Formula, Case, Theory, Remark, "Core-level Zr 3d5/2 binding energy (from the vacuum level of the adsorbate-free surface, calibrated to one measured line) [eV]"
hydroxylated m-ZrO2(001) at a bridging OH coverage of 7.5 nm⁻², "surface Zr atom (bonded to 6 O, and to N of the adsorbate; 1.1 Å below the adsorbate-free surface's top heavy atom) beside the adsorbed product of the step O-H* + Ta(NMe2)5 → O-Ta(NMe2)4* + HNMe2, at a coverage of 0.93/nm²", HSE06 ΔSCF on r²SCAN+rVV10 geometries, "its lab check passed, but had no case like this; its calibration, in a metal, may not carry over; the product may have lower forms; less sure for a transition metal in a compound", 186.73